First-principles data

When F on O's site next to N on O's site in rutile SnO2 (space group P42/mnm) (charge 0) is calculated with r2SCAN, the average net Bader charge of 2 tin atoms at a distance of 1.7 Å from the defect centre is 2.48 e, the average net Bader charge of 4 oxygen atoms at a distance of 2.6 Å from the defect centre is -1.29 e, the Q_Sn (Bader, single atom at r = 3.4 Å from the defect centre) is 2.51 e, the Q_Sn (Bader, single atom at r = 3.5 Å from the defect centre) is 2.59 e, the average net Bader charge of 4 oxygen atoms at a distance of 3.9 Å from the defect centre is -1.28 e and the average net Bader charge of 3 oxygen atoms at a distance of 4.0 Å from the defect centre is -1.29 e.